Calculated properties

Q: What does PET-OMat-S (machine-learned potential) give for Sc2ZrGaC (space group P4/mmm, No. 123)?
A: The GH is 87.82 GPa, the E_VRH is 208.5 GPa, the elastic stiffness c11 is 241.6 GPa, the elastic stiffness c12 is 37.49 GPa, the elastic stiffness c13 is 39.94 GPa and the elastic stiffness c33 is 284.9 GPa.

Task: estimate the PET-OMat-S (machine-learned potential) result for Ca3Mg3Ag2Au4 (space group Cm, No. 8).
Answer: GH 18.86 GPa, E_VRH 48.84 GPa, highest phonon frequency at q = 0 for the cell used in the calculation 243.2 1/cm, mixing energy relative to CaMgAu2 and CaMgAg2 in the R-3m structure -10.03 meV atom⁻¹, polycrystalline Poisson's ratio ν (Hill average) 0.295 and longitudinal sound speed in the polycrystalline material 2.967 km s⁻¹

Q: What does PET-MAD-S 1.6 (machine-learned potential) give for TaRuCu (space group I4mm)?
A: The GH is 68.85 GPa, the E_VRH is 185.1 GPa, the elastic stiffness c11 is 245.2 GPa, the elastic stiffness c12 is 205.7 GPa, the elastic stiffness c13 is 148.2 GPa and the elastic stiffness c33 is 284.8 GPa.

Q: What does PET-OMAD-S (machine-learned potential) give for AuInSn (space group P4/nmm, No. 129)?
A: The GH is 14.18 GPa, the E_VRH is 39.71 GPa, the elastic stiffness c11 is 71.71 GPa, the elastic stiffness c12 is 61.17 GPa, the elastic stiffness c13 is 56.99 GPa and the elastic stiffness c33 is 116.1 GPa.